Calculated properties

## Co/Si-terminated CoSi(100): SiH2OC(CH3)(CHC(CH3)(O))* -> acac* + SiH2*, acac: acetylacetonate
harmonic transition-state theory on RPBE//rev-vdW-DF2 results
remark: further bonds break past the saddle
log10 of the forward rate constant in s⁻¹ (200 °C): 0.9
log10 of the forward rate constant in s⁻¹ (300 °C): 3.0
log10 of the forward rate constant in s⁻¹ (400 °C): 4.5
log10 of the backward rate constant in s⁻¹ (300 °C, per site at unit coverages): 6.4

## elementary step RuOF* → RuO* + F* on N-covered Ru(0001) with 5.9 preadsorbed N atoms per nm², cell cross-section 1.02 nm^2
harmonic transition-state theory on r2SCAN+rVV10//rev-vdW-DF2 results
remark: the same calculation in rev-vdW-DF2 missed its lab check on clean surfaces' barriers; the barrier may be too high, as the path starts above the reactants' lowest state
log10 of the forward rate constant in s⁻¹ (200 °C): -0.2
log10 of the forward rate constant in s⁻¹ (300 °C): 1.9
log10 of the forward rate constant in s⁻¹ (400 °C): 3.4
log10 of the backward rate constant in s⁻¹ (300 °C, per site at unit coverages): 1.7